DFT results

Within HSE06 hybrid DFT, a neutral barium vacancy in melilite-type Ba2ZnGe2O7 (supercell of 24 atoms) is found to have a calculated largest eigenvalue gap in the neighborhood of the Fermi level of 3.983 eV, a calculated energy gap between occupied and unoccupied states of 0.390 eV, a net spin magnetization integrated over the cell of 2 Bohr magnetons and a largest single-site spin moment (m_max) of 0.276 Bohr magnetons.
HfTiBrCl7 [P1] was studied in HSE06 hybrid DFT, where its calculated E_g equals 3.4 eV.
The (110) surface of B2 HfRu [Pm-3m] (6.8 Å film) was studied in GGA-PBEsol, where its surface energy equals 2.6 J/m².
Within MS2, the (11-20) surface plane of InAl2BP4 [P3m1, #156] (t_film = 9.4 Å) is found to have a conduction band minimum below the vacuum level of 3.9 eV.
Ni3PdPt2Si3 [Amm2, #38] was studied in r2SCAN meta-GGA, where its near-Fermi-level density of states (DOS, window half-width ≈ 0.4 eV) equals 0.235 states/eV per atom and its mixing enthalpy with respect to Amm2 Pd4Pt2Si3 and Amm2 Ni4Pt2Si3 equals 61.14 meV per atom.
A neutral W-on-Ti antisite (site 2 of 2) in WTi3C4 [R-3m] (32-atom cell) was studied in r2SCAN meta-GGA, where its average displacement of first-nearest-neighbor atoms away from the defect site equals -0.010 angstrom and its greatest distance moved by any host atom equals 0.026 angstrom.
In2AlBO6 [R32, #155] was studied in GGA-PBE, where its average ε_∞ equals 3.924, its long-wavelength refractive index n_∞ averaged over polarisation directions equals 1.981 and its birefringence (n_e − n_o) equals -0.078.
A neutral sulfur vacancy (next to 1 Li) in Na6LiAgS4 [P-1, #2] (24-atom supercell, referenced to the pure elements) was studied in MACE-MPA-0 (machine-learned potential), where its E_form equals 3.9 eV.
Within GGA-PBE, a neutral aluminum vacancy (site 2 of 2) in InAl3As4 [P-4m2, #115] (supercell of 32 atoms) (remark: doubtful) is found to have a net spin magnetization integrated over the cell of 0.174 Bohr magnetons and a largest single-site spin moment (m_max) of 0.017 Bohr magnetons.
Within PET-OMat-S (machine-learned potential), the (111) surface plane of NaTl-type LiZn [Fd-3m, #227] (t_film = 10.5 Å) is found to have a surface energy of 1.2 J/m².
An ultrathin sheet of 1T-TiSe2 (thickness of 4 layers) was studied in PBE+D3(BJ), where its near-Fermi-level density of states (DOS, window half-width ≈ 0.2 eV) equals 0.306 states/eV per atom.
ZnSiN2 [R3m, #160] was studied in GGA-PBE, where its volume per atom equals 11 Å3/atom.
Within PBE+D3(BJ), Ti3F6Br5Cl [C2] (remark: doubtful) is found to have an effective mass of electrons of 1.49 m₀.
Within WC, the (111) surface plane of cubic BaF2 (t_film = 10.9 Å) (remark: doubtful) is found to have a calculated smallest direct gap of 6.867 eV. Experimentally, bulk BaF2 (fluorite, Fm-3m) has a smallest direct gap of 11.0 eV (single crystal, Γ15-Γ1 interband transition, above exciton peak, reflection spectra).
Within r2SCAN meta-GGA, CsKPdBr4 [Pmmm, #47] (remark: doubtful) is found to have a directionally averaged hole effective mass (harmonic mean) of 3.010 m₀.
Within GGA-PBEsol, the (100) surface plane of monoclinic WP2 (t_film = 3.7 Å) is found to have an average nearest-neighbor distance of 2.422 angstrom, a geometric slab thickness excluding atomic radii of 1.915 angstrom and a minimum nearest-neighbour distance of 2.414 angstrom.
Ti2TaWCo8 [P3m1, #156] was studied in EAM (force field), where its bulk modulus B equals 183 GPa.
Within GGA-PBE, the (101) surface of Ca3Cu2O4Cl2 [I4/mmm] (7.6 Å film) is found to have an average nearest-neighbor distance of 2.209 angstrom, a geometric slab thickness excluding atomic radii of 7.463 angstrom and a minimum nearest-neighbour distance of 1.907 angstrom.
Within WC, the (0001) surface plane of Ni3Sn-type LaAl3 (t_film = 9.2 Å) (remark: doubtful) is found to have a near-Fermi-level density of states (DOS, window half-width ≈ 0.2 eV) of 0.553 states/eV per atom.
The (001) surface of Ti2NbN3 [I4/mmm] (19.2 Å film) was studied in r2SCAN meta-GGA (remark: doubtful), where its WF equals 3.1 eV.
Sc2AlN3 [C2/m, #12] was studied in MACE-MPA-0 (machine-learned potential), where its formation energy equals -1.6 eV per atom.
Within SevenNet-l3i5 (machine-learned potential), GdY2Fe9 [R3m] is found to have a bulk modulus B of 100 GPa.
A neutral germanium vacancy (site 2 of 2) in Ge5SiN8 [I-4, #82] (supercell of 28 atoms) was studied in GGA-PBE, where its net spin magnetization integrated over the cell equals 4 Bohr magnetons.
Within GGA-PBE, the (0001) surface plane of K3P [P6_3/mmc, #194] (t_film = 5.1 Å) is found to have a conduction band minimum below the vacuum level of 1.8 eV.